First-principles data

α-aluminum(III) oxide, Pt_i defect, total spin moment of 1 μB in the +1 charge state and 0 μB in the 0 charge state by DFT-r2SCAN (remark: one vibration describes it poorly; such barriers missed their lab check, and real ones can be far lower) -> classical electron trapping barrier from configuration-coordinate potential energy curves, defect charge +1 before capture 2.31 eV, Marcus-theory energy barrier to electron capture, initial charge +1 0.58 eV, classical hole trapping barrier from configuration-coordinate potential energy curves, defect charge 0 before capture 0.92 eV, hole capture barrier from Marcus theory (initial charge state 0) 0.21 eV
clean monoclinic ZrO2(-111) slab, Ga atom (bonded to 3 C, and to O of the surface) of intact adsorbed GaEt3, adsorbate coverage of 0.75 per nm² by PBEsol ΔSCF on r2SCAN+rVV10 geometries (remark: not checked against measurements) -> Ga 2p3/2 BE shift relative to Ga with 3 C neighbors in free GaEt3 molecules -1.84 eV
amorphous In-Zn mixed oxide with a molar In-to-Zn ratio of 5:1, In atom (bonded to 5 O; 3.75 Å from the defect) at interstitial H (charge +1; as a hydroxyl; nearest metals In at 2.6 Å, In at 2.7 Å, In at 2.8 Å, In at 2.9 Å and In at 3.1 Å) by LAK on r2SCAN geometries (remark: such values missed their lab check, which had only other elements; a learned potential made the glass) -> ¹¹⁵In nuclear quadrupole coupling constant (C_Q) 210 MHz
otherwise clean Si(001)-(2×1) surface, band of the bend of SnH bonded to three Si (2 modes per cell) at the reacting site before the step H* + H* → H2(g) (at the two atoms of one dimer (Si-H and Sn-H)), in-plane cell area of 2.4 nm² by r2SCAN+rVV10 -> harmonic frequency ω of the band's lowest-frequency mode 452 cm⁻¹, highest harmonic frequency in the band 463 cm⁻¹
alpha-quartz germanium(IV) oxide (P3_121), Hf_Ge defect, charge +1, spin 1/2, about C1 symmetry, nucleus: Hf with 4 O at 1.90 to 2.11 Å, part of the defect, 2.11 Å from the atom with the most spin by DFT-HSE06 (remark: the isotropic part lacks core polarization) -> isotropic component of the ¹⁷⁷Hf hyperfine tensor -29.1 MHz, dipolar ¹⁷⁷Hf hyperfine coupling constant T (A∥ = a_iso + 2T) -1.16 MHz
ferroelectric orthorhombic hafnium(IV) oxide, H_i–V_Hf, charge -1, C1 symmetry, local vibrational mode: the 2nd highest of 3, a bend or wag of H across its bond to O by DFT-r2SCAN -> ¹⁶O → ¹⁸O isotope shift of the harmonic frequency for an O atom 0.98 Å from the defect H atom -3.7 cm⁻¹
platinum, V_Pt–Ag_Pt, ground-state configuration along the migration path by DFT-PBEsol (remark: a rival form or path lies close; this method missed its lab check) -> minimum principal component of the elastic dipole tensor (positive = expansive) -10.4 eV, middle principal value of the elastic dipole tensor P_ij (positive = expands the crystal) -9.4 eV, maximum eigenvalue of the elastic dipole tensor P_ij (positive = expansive) -8.9 eV
bare C54-TiSi2(001), C atom (bonded to 2 H, N and C; one of 4 alike) of intact adsorbed Hf(NEtMe)4, coverage 0.64 per nm² by RPBE ΔSCF on r2SCAN+rVV10 geometries (remark: its lab check passed, but had no case like this; the thin slab distorts; the surface is metastable, as it has a lower form; the hole is probably overscreened in this small cell; a charge-transfer final state, so the main line may lie higher) -> C 1s BE (vs. E_F, one-point calibration to experiment) 286.60 eV
carbon (Fd-3m), migration of the In_C–V_C pair, path: the lowest for long-range travel, charge -2 by DFT-PBEsol (remark: depends on the cell's size; the same calculation in r2SCAN missed its lab check) -> activation volume for migration (positive when the barrier increases with pressure) 6.0 Å3, biaxial strain sensitivity of the activation energy for migration, (001) plane, tension positive, signed minimum over orientations -498 meV/%, dE_m/dε for in-plane biaxial strain, (001) plane (ε > 0 in tension, max. over orientations) 113 meV/%, minimum strain derivative of the migration barrier over orientations, uniaxial stress along [110] (tensile strain positive) -246 meV/%, largest (most positive) strain coefficient of the migration energy among orientations, under uniaxial tension along [110] 287 meV/%
intact Si-Si bond near the interface of SiO2 atop strain-relaxed Si0.5Ge0.5(001), 0.7 Å into the Si0.5Ge0.5 from interface 2, at a site bonded to 1 Ge + 1 O + 2 Si by DFT-HSE06 (remark: one site in one model; shallow levels aren't counted) -> stable charge state q for E_F anywhere in the Si0.5Ge0.5 band gap 0.00 e
pristine (010) surface of β-Ga2O3, ordered monolayer of the sulfonic acid C4H10O3S (R-SO3H → RSO3* + H*, R = butyl, H* on a surface anion), 1-molecule cell, 1.46 molecules/nm² by rev-vdW-DF2 -> number of gauche defects in the chains 0 per cell, mean molecule–substrate bond count 2 per molecule, average distance from the adsorbate's O to the surface Ga atoms it is bonded to 1.94 Å
amorphous-phase HfSiO4, reaction Si-O + H2S → Si-SH + H-O of one molecule with one Si-O bond, single 1.61 Å Si–O bond, a low-TS, low-product choice, attacked Si linked to 4 O, leaving O linked to 1 Si and 1 Hf at an angle of 137° to the bond by r2SCAN on r2SCAN+rVV10 geometries (remark: not checked against measurements; a learned potential made the glass; other bonds change too; the search is unsure in glasses with a metal) -> pre-reactive complex energy relative to the separated reactants (free molecule and empty glass) -0.09 eV
cyclo-C(CH3)CH2CH2CH2CH2_ads at the Rh(100) surface by RPBE//rev-vdW-DF2 (remark: the same calculation in rev-vdW-DF2 missed its lab check) -> formation energy (reference species: CH4(g), H2(g)) 6.06 eV
ordered Hf0.5Zr0.5O2 (Pc), Y_Zr–Al_Hf, polar orthorhombic phase, Hf and Zr in alternate (001) planes, charge -1, spin 1/2, about C1 symmetry, nucleus: Al with 6 O at 1.91 to 2.02 Å, part of the defect, 1.93 Å from the atom with the most spin by DD-PBE0 on HSE06 geometries (remark: this charge is never the stable one; the isotropic part lacks core polarization) -> a_iso(²⁷Al) -25.6 MHz, ²⁷Al anisotropic hyperfine constant b (A∥ = a + 2b) 1.00 MHz
gaseous SbCl4, name: antimony tetrachloride by binary-encounter-Bethe (BEB) theory on G0W0 levels//ωB97X-D3(BJ) (remark: not checked against measurements) -> peak position of the electron-impact ionization cross section 66 eV
cuprite (red copper oxide), N_O–N_O, lowest-energy configuration for each charge state by DFT-HSE06 (remark: the spin is unsure; the supercell may bias an open shell's anisotropy; not checked against measurements) -> minimum dE_f/dε over defect orientations for biaxial tensile strain in the (001) plane, q = +1, E_F at the VBM -41 meV/%, upper bound over defect orientations of the formation energy change per unit tensile biaxial strain in the (001) plane, charge +1, Fermi level at VBM 58 meV/%, strain sensitivity of the defect formation energy under [110] uniaxial tensile stress, signed minimum over orientations (q = +1, Fermi level at VBM) -14 meV/%, maximum strain derivative of the defect formation energy over orientations, uniaxial tension along [110], charge state +1, Fermi level at the VBM 20 meV/%
In_As close to the HfO2–InAs(001) interface, InAs In-terminated, 1.1 Å into the InAs from interface 2, the lower cation-terminated (001) face of InAs against HfO2, at a site bonded to 4 In by TASK (remark: one site in one model; includes a wider rearrangement of the stack; its depth differs with its charge; the same calculation in HSE06 missed its lab check) -> effective U for charge state 0 0.51 eV
a-InGaZnO4 with OH coverage of 6.9 nm⁻², W atom (in a molecule with no bond to the surface; bonded to 6 C) of intact adsorbed W(CO)6, adsorbate coverage of 0.86 per nm² by r2SCAN on r2SCAN+rVV10 geometries (remark: one small patch, and a learned potential made the glass; the surface is metastable, as it has a lower form) -> Bader atomic charge q(W) in the electronic ground state 1.57 e, net Bader charge of the core-ionized tungsten atom, core-hole charge included 1.32 e, extra electrons in the adsorbate's Bader volumes with the core hole relative to the ground state (overestimate of charge transfer) 0.06
monoclinic HfO2(010) between TiN(001) electrodes, added Si atom (bonded to 4 O at 1.61 to 1.68 Å; 3.1 Å into the monoclinic HfO2(010) from the electrode's outer plane) at Si on Hf's site (3.1 Å into the monoclinic HfO2(010) from the electrode's outer plane) in a stack by DFT-r2SCAN (remark: one small model of the interface; the stack has a lower, rebuilt form; includes a wider rearrangement of the stack) -> net atomic charge of Si from Bader analysis of the ground state 3.32 e, number of electrons gained by the core-ionized atom in bands within ~1 eV of E_F 0.02
gallium mononitride, P_N–As_N, C1 geometry, q = +1 by HSE06 at r2SCAN's lattice -> average distance between the defect P atom and 4 neighboring Ga atoms 2.237 Å
(101)-oriented alpha-cristobalite SiO2 with 4.9 Q3 Si-OH surface sites per nm², band of the skeletal bend at N bonded to two C, Hf and Zn (mixed with the skeletal bend at Hf bonded to three N and O; Zn-N stretch of N bonded to two C, Hf and Zn; one mode per cell) at the reacting site after the step Zn-O-H* + Hf(NMe2)4 → Zn-O-Hf(NMe2)3* + HNMe2 (earlier: ZnMe2 binds at O-H and loses Me as CH4, then H2O replaces the grafted group's Me with OH, releasing CH4), in-plane cell area of 1.6 nm² by DFT-PBEsol (remark: not checked against measurements; the product may have lower forms; rough, from few k-points) -> integrated IR absorption intensity per cell, summed over both in-plane polarisations 0.3 km/mol
decomposition of surface-bound CH3CH(CH3)OH to surface-bound CH3CH(CH2)OH and H on Mo(110) with 2.7 coadsorbed CH2CHCH2 per nm², in-plane cell area 1.12 nm² by r2SCAN+rVV10//rev-vdW-DF2 (remark: the same calculation in rev-vdW-DF2 missed its lab check on clean surfaces' barriers; any barrier to entering the layer is left out) -> E_TS − E(gas-phase reactant) 0.22 eV
the third transition state in the aqueous cleavage of the Ge-Si bond of GeH(SiH3)(OH)-SiH3 (a cluster model of SiGe) by water (helped by H3PO4), 3 further explicit waters, etchant at 1 mol/L, direct path with no adduct; at this point: 2 H transfers by B3LYP-D4/C-PCM -> d(Ge–Si) for the bond to the leaving group 4.201 Å, unsigned wavenumber of the imaginary mode 341 cm⁻¹
Cl/NH-terminated β-Si3N4(0001) (6.0 Cl/nm², 6.0 NH/nm²), etch step (*N)2(*NH)SiCl + HF(g) + NH3(g) → (*N)2SiClF + *NH2 + NH3(g) (HF breaking the Si-N back bond (to *NH), with NH3 as the proton's relay), simulation cell of 1.50 nm² by HSE06-D3(BJ)//r2SCAN+rVV10 with a CCSD(T) cluster correction (remark: not checked against measurements) -> simultaneous adsorption energy of both reactant molecules (below zero when bound) -0.72 eV
an extra P atom in amorphous Ta40W35Si25, relaxed from the largest voids, mean over sites by RPBE on r2SCAN geometries (remark: the same calculation in r2SCAN missed its lab check; a learned potential made the glass; the glass settled further at some sites; single hops understate the barrier to diffusion) -> lowest single-hop migration barrier 1.10 eV, insertion energy at the transition state of the easiest hop, with respect to bulk P 0.60 eV
In-Ga-Zn oxide (amorphous, 3:2:1 metal atomic ratio), Ga atom (bonded to 5 O; 3.79 Å from the defect) at an O vacancy (charge +2; the missing O was bonded to 4 In; nearest metals In at 2.2 Å, In at 2.4 Å, In at 2.5 Å, In at 2.5 Å and In at 3.0 Å) by LAK on r2SCAN geometries (remark: such values missed their lab check; a learned potential made the glass) -> C_Q(⁷¹Ga) -16.0 MHz
carborundum (F-43m), O_C at the C core of the 90° Shockley partial dislocation, Burgers vector 1/6⟨112⟩, line along ⟨110⟩, glide plane (111), core structure: glide set, with the double-period reconstruction, one defect per 12.3 Å of line by dielectric-dependent r2SCAN hybrid on r2SCAN geometries (remark: the same calculation in r2SCAN missed its lab check in Si) -> E_b to the dislocation (E_b > 0 attractive), E_F at midgap, q_core = 0, q_bulk = +2 2.09 eV
bare HfN(100) following fluorine adsorption, 9.8 × 10¹⁴ cm⁻² F added, removal of one surface atom as NF3(g), surface area of 0.81 nm² per cell by RPBE//r2SCAN+rVV10 (remark: not checked against measurements; a rebuilt layer, which a real surface needn't reach; an upper bound; r2SCAN+rVV10's magnetism here may be an artefact) -> energy of removal at the most favourable site found, using surface ligands where any are needed 15.76 eV
gas-phase dissociative ionization e⁻ + Hf(NMe2)3(NSi2H6) → Hf(NMe2)2(NSi2H6) + NMe2⁺ (rearranged) + 2 e⁻ by r2SCAN-D4//ωB97X-D3(BJ) (remark: not checked against measurements) -> thermodynamic threshold energy at 0 K 9.86 eV
cadmium(II) telluride (F-43m), strained along the (100) plane normal, no lateral cell relaxation by DFT-r2SCAN (remark: past the first instability in r2SCAN) -> true axial stress σ_t under 45% tensile strain 11.8 GPa, true axial stress σ_t under 48% tensile strain 11.8 GPa, true axial stress σ_t under 51% tensile strain 11.8 GPa, true axial stress σ_t under 54% tensile strain 11.7 GPa, true axial stress σ_t under 57% tensile strain 11.6 GPa
GaSb (F-43m) with C on 1.56% of the Sb sites (2.7×10²⁰ cm⁻³), periodic array of neutral dopants, at the undoped r2SCAN+rVV10 lattice, no spin-orbit coupling by LAK on r2SCAN geometries (remark: the same calculation in HSE06 missed its lab check) -> computed hole-induced band gap change in the pristine host (jellium model, equal carrier density) -0.003 eV, increase in the optical gap ΔE_g,opt (undoped host, equal hole density in jellium) 0.317 eV, m*_h,opt of the undoped host at matched carrier density with jellium compensation 0.311 m_e, unscreened plasma energy of the undoped host at the same hole concentration with a jellium background 1.10 eV
rhodium monosilicide (Pnma), Sn solute, chemical-potential range limited by precipitation of the pure elements or by vacancies forming spontaneously, without other compounds as competing phases by DFT-r2SCAN (remark: not checked against measurements) -> activation energy for interstitial diffusion at equilibrium under Rh-rich conditions, referenced to the most stable site 5.98 eV, activation energy for interstitial diffusion at equilibrium under Si-rich conditions, referenced to the most stable site 4.29 eV